crystal  space group  system  functional  remark  result
oxidation of SiH2F-SiH3 (a cluster analogue of silicon) at its Si-Si linkage by H2O2 plus HF in aqueous media  -  3 further explicit waters, etchant at 1 mol/L, its parts already together, one-step oxidation  PBE0-D3(BJ)/SMD//B3LYP-D4  this method missed its lab check  complexation free energy at 25 °C (reactant complex minus separated reactants) 23.2 kJ mol⁻¹; Gibbs energy of the transition state relative to the separated reactants (3 Si-O bonds form, Si-Si breaks, O-O breaks and 4 H transfers, 25 °C) 67.4 kJ mol⁻¹; product-complex free energy at 25 °C, referenced to the free reactants -496.5 kJ mol⁻¹
alpha-cristobalite SiO2 (101) surface carrying 4.9 × 10¹⁴ single silanols/cm²  -  band of the O-H stretch of OH bonded to Hf and In (mixed with the O-H stretch of OH bonded to Hf; one mode per cell) at the reacting site after the step Hf-O-H* + InMe3 → Hf-O-InMe2* + CH4 (earlier: HfCl4 binds at O-H and loses Cl as HCl, then H2O replaces the grafted group's Cl with OH, releasing HCl (three times)), 1.6 nm² cell  rev-vdW-DF2  such values missed their lab check in r2SCAN+rVV10; the product may have lower forms  harmonic vibrational frequency 3727 cm⁻¹
(OH + H)/Ge(100)-(2×1) (one pair per dimer, all OH on one side of the row)  -  N atom (in C6H18N3Zr; bonded to 2 C and Zr; one of 3 alike) of the adsorbed product of the step O-H* + Zr(NMe2)4 → O-Zr(NMe2)3* + HNMe2, coverage 0.78 per nm²  PBEsol ΔSCF on r2SCAN+rVV10 geometries  not checked against measurements; the product may have lower forms  N 1s core-level shift relative to N bonded to 2 C and Zr in gas-phase Zr(NMe2)4 -0.30 eV
gallium zinc oxide (amorphous, 1 Ga per 1 Zn)  -  O atom (bonded to 1 Ga and 2 Zn; 3.52 Å from the defect) at interstitial H (charge +1; as a hydroxyl; nearest metals Ga at 2.4 Å, Zn at 2.7 Å, Ga at 2.8 Å, Zn at 2.8 Å and Ga at 3.4 Å)  HSE06 on r2SCAN geometries  such values missed their lab check; a learned potential made the glass; the sign means little, as η is near 1  ¹⁷O C_Q 3.94 MHz
C-type Y2O3  -  point defect Ca_{Y}, charge 0, spin 1/2, on the Y site with 6 O at a mean 2.28 Å, about C1 symmetry  HSE06  a lower, rearranged state exists  spin population summed over all Ca atoms 0.00 electrons; spin population summed over all O atoms 1.02 electrons; spin population summed over all Y atoms -0.03 electrons
bare m-HfO2(001) surface  -  surface Hf atom (bonded to 5 O, and to 2 F of the adsorbate; 1.1 Å below the adsorbate-free surface's top heavy atom) beside reacted NF3 (split into N (on O) and 3 × F (on Hf)), coverage 0.95 per nm²  PBEsol ΔSCF on r2SCAN+rVV10 geometries  its lab check passed, but had no case like this; the surface is metastable, as it has a lower form; other products may be lower; less sure for a transition metal in a compound  E_B(Hf 4f7/2) − E_B(substrate Hf 4f7/2) 0.42 eV
AbC AcB-stacked antiparallel heterobilayer of MgCl2 on HfS2  -  sites lettered from the bottom, anions in capitals, strained to a common lattice  rev-vdW-DF2  not checked against measurements  VB edge position relative to E_vac on the upper side -6.440 eV; conduction band minimum relative to the top vacuum level -5.242 eV
α-Al2O3  -  Y_{Al}–C_{O} complex, charge -1, spin 1/2, about C1 symmetry, nucleus: Al with 5 O at 1.88 to 2.09 Å and 1 C at 1.96 Å, 1.96 Å from the atom with the most spin  HSE06  the isotropic part lacks core polarization  smallest-magnitude principal value of the ²⁷Al hyperfine tensor -17.0 MHz; intermediate-magnitude principal component of A(²⁷Al) -23.5 MHz; largest-magnitude principal component of A(²⁷Al) -24.2 MHz
bare m-ZrO2(-111) surface  -  C atom (bonded to 3 H and Si; one of 3 alike) of intact adsorbed SiHMe3, coverage 0.75 per nm²  HSE06 ΔSCF on r2SCAN+rVV10 geometries  not checked against measurements; at best metastable, as a reacted form is lower  core-level C 1s binding-energy shift (relative to C bonded to 3 H and Si in gaseous SiHMe3) -0.21 eV
W  Im-3m  kink in the step along [-111] on the (211) surface, unreconstructed, from the vicinal (15 5 8) surface with kinks 8.2 Å apart and terraces 10.7 Å wide, for the W atom with 9 neighbours within 3.28 Å  PBEsol  -  displacement u_⊥ from the bulk lattice site (normal to the vicinal plane, positive outwards) -0.13 Å; average bond length change relative to bulk -1.9 %; centroid of the occupied d-projected DOS with respect to E_F -2.28 eV
3C-SiC  #216  H_{i}–P_{Si} complex, 3C polytype, charge +1, spin 1/2, about C3v symmetry, nucleus: P with 1 H at 1.72 Å and 3 C at 1.77 Å, part of the defect and with the most spin  r2SCAN on HSE06 geometries  this charge is never the stable one  site spin magnetisation (Voronoi-cell integration) 0.367 electrons
additional rhodium atom in the amorphous Al3O3N matrix  -  charge +3, Fermi level at mid-gap, mean over cells' lowest sites  DD-PBE0 on r2SCAN geometries  not checked against measurements; a learned potential made the glass; the glass settled further in some cells; an electronic state is unsure  solution energy with a gas-phase Rh atom as reference -0.08 eV
a free-standing (111) film of 6 cation layers cut from monoclinic (P21/c) HfO2  -  bare, doped with 1 Si for Hf per 49 Å² cell, dopants in the outermost cation layer  r2SCAN+rVV10  this method missed its lab check  energy change on moving Si from the middle of the film to this site (negative if favorable) -1.802 eV per Si
aqueous cleavage of the Si-N bond of Si(OPO(OH)2)(OH)2-NHSiH3 (a cluster model of nitride in phosphoric acid) by F⁻ with NH4⁺  -  3 further explicit waters, etchant at 1 mol/L, its parts already together, associative path  ωB97M-V/SMD//B3LYP-D4  this method missed its lab check  electronic energy of the reactant complex relative to the isolated reactants -93.8 kJ mol⁻¹; electronic energy of the first transition state (Si-F bond formation) relative to the separated reactants -71.1 kJ mol⁻¹; adduct-intermediate electronic energy measured from the reactants at infinite separation -135.1 kJ mol⁻¹; second-step (Si–N bond scission) transition-state electronic energy relative to the reactants at infinite separation -110.5 kJ mol⁻¹; relative electronic energy of the product complex (separated reactants set to zero) -129.5 kJ mol⁻¹
intergranular nitrogen diffusion along the Σ3(112)[1-10] symmetrical tilt boundary in fcc iridium  -  -  r²SCAN  this method missed its lab check  interstitial N E_m ∥ [1-10] 0.68 eV; interstitial N E_m ∥ [11-1] 1.45 eV
bixbyite In2O3  #206  Zn_{In}–Ge_{In} complex, charge +1, spin 1/2, on the In site with 6 O at a mean 2.18 Å and the In site with 6 O at a mean 2.19 Å, about C1 symmetry, nucleus: In with 6 O at 2.16 to 2.26 Å, 2.26 Å from the atom with the most spin  PBEsol on HSE06 geometries  a lower, rearranged state exists  NQCC of ¹¹⁵In 149 MHz; site spin magnetisation (Voronoi-cell integration) -0.002 electrons
hydroxyl-terminated hexagonal La2O3(0001) with a surface OH density of 10.0 nm⁻²  -  Ta atom (in Cl4Ta; bonded to 4 Cl, and to O of the surface) of the adsorbed product of the step O-H* + TaCl5 → O-TaCl4* + HCl, coverage 0.83 per nm²  HSE06 ΔSCF on r2SCAN+rVV10 geometries  its lab check passed, but had no case like this; one of several forms of this termination; the surface is metastable, as it has a lower form; its calibration, in a metal, may not carry over; the product may have lower forms; a little less sure, as it converged slowly; less sure for a transition metal in a compound  Ta 4f7/2 BE (vs. E_vac of the adsorbate-free surface, one-point calibration to experiment) 31.12 eV
w-AlN  -  point defect Ta_{Al}, charge +1, 1 unpaired electron  HSE06  from a small supercell, whose images affect the defect strongly; the force constants are rough  k_stretch(Ta–N) for the 2 nearest N atoms 13.5 eV/Å²; Ta–N stretching force constant for the 3rd nearest N atom 15.0 eV/Å²; Ta–N stretching force constant for the 4th nearest N atom 10.9 eV/Å²
inward diffusion of F at the Al-terminated RuAl(100) surface  -  the most weakly bound atom of an adsorbed layer of 9.8 F atoms/nm² (7 per cell), with the others left on the surface, from its most stable site on the surface to that up to 2.15 Å deep  BEEF-vdW on rescaled rev-vdW-DF2 geometries  not checked against measurements; the saddle leads to a state with another adatom moved  overall energy barrier without zero-point correction 2.48 eV
a-Ga2O3  -  Ga atom (bonded to 5 O; 2.90 Å from the defect) at interstitial H (charge -1; as a hydroxyl; nearest metals Ga at 2.4 Å, Ga at 2.5 Å, Ga at 2.7 Å, Ga at 2.9 Å and Ga at 3.2 Å)  r²SCAN  not checked against measurements; a learned potential made the glass; metals trap two of the electrons; includes a lasting rearrangement of the glass; without the cell's charged background, about 0.2 eV higher per unit of positive charge; with the core hole its sign may differ  initial-state Ga 1s core-level binding energy shift relative to the Ga average in the defect-free film 0.06 eV; initial-state ΔBE(Ga 1s) vs. the same atom without the defect -0.01 eV
aqueous conversion of [Sr(C6H5O2)(H2O)7]⁺ (square antiprismatic, singlet, ligand bound by 1 phenolic O, protonated at phenolic O) to [Sr(C6H5O2)(H2O)6]⁺ (dodecahedral, singlet, ligand bound by 1 phenolic O and 1 phenolic OH, protonated at coordinated phenolic O)  -  balanced by liquid water; ligand, in any protonation state: catecholate  r2SCAN-D4/SMD//B3LYP-D4 with no outer waters  not checked against measurements  standard Gibbs energy difference (products − reactants) at 25 °C -3.6 kJ mol⁻¹
reactant complex (RC) for the ligand-exchange reaction ScH2Br + AlH3 → ScH3 + AlH2Br in the gas phase  -  singlet  ωB97X-D3(BJ)  -  entropy relative to the separated reactants at 298 K and 1 bar -139.1 J/(mol K); Sc–Al distance for the extra bond between the two reactants 2.84 Å; Mayer bond order for the additional inter-reactant Sc-Al bond 0.37; H–Al distance for the extra bond between the two reactants 1.72 Å; Mayer bond order for the additional inter-reactant H-Al bond 0.50; total Hirshfeld charge of the reactant 1 fragment 0.05 e
Mo(110) slab with a p(2×1) array of O adatoms in threefold-coordinated hollows (½ monolayer)  -  C atom (in C3H7O; bonded to 3 H and C; one of 2 alike) of reacted Ti(OiPr)4 (split into C9H21O3Ti (on Mo and O) and C3H7O (on Mo)), coverage 0.55 per nm²  r2SCAN ΔSCF on r2SCAN+rVV10 geometries  its lab check passed, but had no case like this; other products may be lower  C 1s core-level binding energy relative to E_F (calibrated against one experimental peak) 284.76 eV
β-Si3N4  P63/m  C on N's site next to a vacancy of N, on the N site with 3 Si neighbours at a mean 1.73 Å and the N site with 3 Si neighbours at a mean 1.74 Å, net spin 0 μB at charge 0 and 1 μB at charge -1  HISS  this method missed its lab check  (0/-) thermodynamic transition level above the valence band edge 4.12 eV; (0/-) thermodynamic transition level below the conduction band edge 2.51 eV
MgO  Fm-3m  F on O's site next to Ti on Mg's site, charge +1, spin 1, about C4v symmetry, nucleus: Ti with 5 O at 2.13 to 2.16 Å and 1 F at 2.24 Å, part of the defect and with the most spin  DD-PBE0 on HSE06 geometries  transition-metal guests' couplings missed their lab check; much of the isotropic part may be the PAW potential's error; the orbital term is left out, and may be large  ⁴⁷Ti Fermi contact term a_iso 42.8 MHz
reactant complex of the gas-phase protolysis Al(CH3CH(CH3)O)(CH3)(NH2) + NH3 → Al(CH3CH(CH3)O)(NH2)2 + CH4  -  singlet  PW6B95-D3(BJ)//ωB97X-D3(BJ)  not checked against measurements  ΔH(298 K) relative to separated reactants -91.0 kJ mol⁻¹
bare NiAl(110)  -  ordered monolayer of C6H6O (R-OH → RO* + ½ H2, R = phenyl), 3.46 molecules per nm², 2 per cell  BEEF-vdW on rev-vdW-DF2 geometries  this kind of calculation missed its lab check; such changes were mostly too negative  ΔΦ -1.07 eV
decomposition of Si3H8* to SiH3SiH2SiH2* + H* over Ni/Si-terminated NiSi(111) in the presence of coadsorbed PF3 (2.6 nm⁻²)  -  1.16 nm² cell  harmonic transition-state theory on optB88-vdW//rev-vdW-DF2  the same calculation in rev-vdW-DF2 missed its lab check on clean surfaces' barriers; any barrier to entering the layer is left out  log₁₀ of the reaction probability per gas-surface collision at 300 °C, without blocking by the layer -2.2
zinc-blende InP  F-43m  N on P's site next to Si on In's site, charge +1, C3v symmetry  RPBE at r2SCAN's lattice  -  length of the N–Si bond at the defect center in a supercell of 64 lattice sites with single-k-point sampling 1.804 Å
Si(100)-2×1 fully covered by H-Si-Si-H dimers  -  one impact of a neutral 50 eV Ar atom, incident at 75° from the normal, on a line that passes 1.61 Å from H 1.4 Å above the top and 0.75 Å from H 1.4 Å above the top, slab at 0 K, depths below the host's highest atom, negative above it  r2SCAN molecular dynamics  one trajectory, not a mean  potential energy change at 175.3 fs 8.80 eV; potential energy change at 216 fs 7.08 eV; potential energy change at 337.3 fs 7.71 eV
O vacancy in an W(110)/amorphous Al2O3/W(110) stack with 6.2 more O per nm²  -  5.7 Å from the electrode's outer plane at interface 2, in the amorphous Al2O3, at a site bonded to 3 Al, 8.8×10¹³ per cm²  LAK  one site in one model; not checked against measurements  formation energy with the electron reservoir at the electrode Fermi level and O2 molecules as the atomic reservoir 6.83 eV; reaction energy for O scavenging from this site by the electrode, interstitial incorporation in its interior (negative = exothermic) 7.62 eV; energy to move O from this site to the nearer interface (negative if favorable) 2.86 eV
CH3OH* → CH3O* + H*, Al/Cu-terminated η2-CuAl(001), axes b < c < a  -  -  optB88-vdW//rev-vdW-DF2  the same calculation in rev-vdW-DF2 missed its lab check  activation energy (E_a) relative to the adsorbed reactant state 0.36 eV; E_TS relative to the gas-phase reactant -0.66 eV